We ran r²SCAN on mode I cleavage on (110) in TaAl₃ (tantalum trialuminide) (space group I4/mmm) (D0₂₂, cut across a 1.36 Å interlayer gap, one half ending in Al, the other in Ta and Al) (remark: not checked against measurements) and found that its work of cleavage into two relaxed (1×1) surfaces is 4.25 J/m².
We ran RPBE on rescaled r²SCAN geometries on cleavage fracture on a (111) plane decorated with Mo_Rh substitutional defects in Rh (metallic rhodium) (space group Fm3̄m) (molybdenum sheet concentration 4.0/nm², equivalent to 1 in every 4 primitive planar cells, neutral supercell, split at an interlayer distance of 2.19 Å) (remark: not checked against measurements; may be of another magnetic state) and found that its ideal work of separation to form two relaxed surfaces is 3.96 J/m².
We ran RPBE on rescaled r²SCAN geometries on cleavage through a sheet of Ru on Ir sites in the (111) plane of Ir (space group Fm-3m) (3.91 Ru per nm² or 1 per 4 primitive cells of the plane, neutral cell, cut between atomic planes 2.22 Å apart) (remark: not checked against measurements; may be of another magnetic state) and found that its ideal work of separation to form two relaxed surfaces is 4.30 J/m².